DFT results

Σ5(310) copper grain boundary with sulfur segregated to interstitial site 1 in a 2-fold supercell by PET-MAD (a learned potential) → segregation energy per defect -0.516 eV, excess volume 0.566 Å
a Σ3(112) grain boundary in Mo with C in hole 1 by r2SCAN → segregation energy per defect -1.54 eV, boundary energy -1.35 J/m², excess volume 0.482 Å, specific resistance 1.048 fΩ m²
a Σ3(112) grain boundary in Cu with C in hole 1, in a 4-fold cell by PET-MAD (a learned potential, grain ang: 18, relaxed ang: 12) → segregation energy per defect -0.603 eV, boundary energy 0.495 J/m², excess volume 0.157 Å
2-fold supercell of the second variant of the (10-14) grain boundary in ruthenium with the atom at its most crowded site removed by r2SCAN → segregation energy per defect -1.95 eV, boundary energy 2.15 J/m², excess volume 0.290 Å, specific resistance 0.646 fΩ m²
a Σ5(310) grain boundary in Mo with O in hole 1 by PET-MAD (a learned potential) → segregation energy per defect -2.05 eV, boundary energy -0.446 J/m², excess volume 0.346 Å
a (10-12) grain boundary in Ru with S in hole 1 by PET-MAD (a learned potential) → segregation energy per defect -0.597 eV, boundary energy 0.182 J/m², excess volume 0.847 Å
Σ = 7 (123) CSL boundary in iridium decorated with S atoms in interstices 1 and 2 by r2SCAN → segregation energy per defect -1.67 eV, excess volume 1.48 Å
Cu Σ5(310) GB with S_i (site 1) + O_i (site 2) by r²SCAN (VASP, on a learned potential's structure, coarse mesh) → segregation energy per defect -1.30 eV, boundary energy -1.09 J/m²
Cu Σ3(112) with O_i at GB site 1 by PET-MAD (a learned potential) → segregation energy per defect -0.814 eV, boundary energy -0.179 J/m², excess volume 0.556 Å
Σ5 (310) grain boundary in tungsten with silicon replacing the host atom at the spacious site by r2SCAN → segregation energy per defect -1.10 eV, excess volume 1.20 Å, specific resistance 1.974 fΩ m²
(10-12) grain boundary in ruthenium with oxygen occupying interstitial position 1 by r2SCAN → segregation energy per defect -2.07 eV, boundary energy -0.933 J/m², excess volume 0.511 Å, specific resistance 0.7486 fΩ m²
a Σ5(310) grain boundary in Cu with its roomy atom taken out and its tight atom taken out by PET-MAD (a learned potential) → segregation energy per defect -0.97 eV, excess volume 0.264 Å
W Σ13(510) GB with interstitial B (site 1) and substitutional P (expanded site) by r2SCAN → segregation energy per defect -2.21 eV, excess volume 1.16 Å, specific resistance 1.056 fΩ m²
Σ3(112) GB in Mo with a vacancy at its large-volume site, in a 2× supercell by PET-MAD (a learned potential) → segregation energy per defect -0.187 eV, boundary energy 2.20 J/m², excess volume 0.447 Å
Σ17(530) grain boundary in W (structure 2) with B at interstitial site 1 and C at interstitial site 2 by r²SCAN (our DFT code, on a learned potential's structure, mesh ang: 32) → segregation energy per defect -3.67 eV, boundary energy -1.10 J/m²
Ir Σ5(210) grain boundary with substitutional P at the tight site by PET-MAD (a learned potential, grain ang: 16, relaxed ang: 12) → segregation energy per defect -0.916 eV, boundary energy 0.541 J/m², excess volume 1.07 Å
a Σ19(116) grain boundary in W with Si in hole 2 and S for its roomy atom by PET-MAD (a learned potential) → segregation energy per defect -2.03 eV, excess volume 1.07 Å
a (10-14) grain boundary in Ru with C in hole 1 and O in hole 2 and C in hole 3 by PET-MAD (a learned potential) → segregation energy per defect -1.06 eV, boundary energy -0.284 J/m², excess volume 0.755 Å
Σ11(113) Rh GB with B inserted interstitially at position 1 by PET-MAD (a learned potential) → segregation energy per defect -0.725 eV, boundary energy -0.54 J/m², excess volume 0.474 Å
a (10-11) grain boundary in Ru with F for its tight atom by PET-MAD (a learned potential) → segregation energy per defect -1.78 eV, excess volume 0.801 Å
(20-23) grain boundary in ruthenium with carbon occupying interstitial position 3 by PET-MAD (a learned potential) → segregation energy per defect -0.362 eV, boundary energy 1.34 J/m², excess volume 0.437 Å
Ru (10-15) grain boundary with S at interstitial site 1, C at interstitial site 2 and substitutional S at the loose site by PET-MAD (a learned potential) → segregation energy per defect -1.13 eV, boundary energy 0.0477 J/m², excess volume 0.963 Å
a Σ17(410) grain boundary in Cu with C in hole 2 and S for its tight atom by PET-MAD (a learned potential) → segregation energy per defect -0.78 eV, boundary energy 0.00747 J/m², excess volume 0.933 Å
B-decorated Σ7(123) GB in W (interstitial position 1) by PET-MAD (a learned potential, grain ang: 16, relaxed ang: 12) → segregation energy per defect -3.10 eV, boundary energy -0.368 J/m², excess volume 0.480 Å
a Σ13(510) grain boundary in Mo with S for its roomy atom and its tight atom taken out, in a 2-fold cell by PET-MAD (a learned potential) → segregation energy per defect -0.939 eV, excess volume 0.582 Å
Σ9(221) grain boundary in Ir with S for its roomy atom and Cl for its tight atom by PET-MAD (a learned potential) → segregation energy per defect -2.07 eV, excess volume 2.04 Å
Σ5(210) Ir GB with B_i at site 1 by r2SCAN → segregation energy per defect -1.74 eV, boundary energy -0.0624 J/m², excess volume 0.567 Å, specific resistance 0.4883 fΩ m²
W Σ13(510) GB with interstitial P (site 1) and substitutional S (expanded site) by PET-MAD (a learned potential) → segregation energy per defect -2.89 eV, excess volume 1.26 Å
Σ11(332) Mo GB co-doped with S at the large-volume substitutional site and C at interstitial position 1 by PET-MAD (a learned potential) → segregation energy per defect -1.33 eV, boundary energy -0.0365 J/m², excess volume 1.06 Å
(10-12) grain boundary in Ru, second form, with S in hole 1 and O in hole 3 and S for its tight atom by PET-MAD (a learned potential) → segregation energy per defect -1.40 eV, boundary energy -0.142 J/m², excess volume 0.625 Å
Σ17(223) Ir grain boundary doped interstitially with C at position 1 by PET-MAD (a learned potential) → segregation energy per defect -1.03 eV, boundary energy 0.645 J/m², excess volume 0.420 Å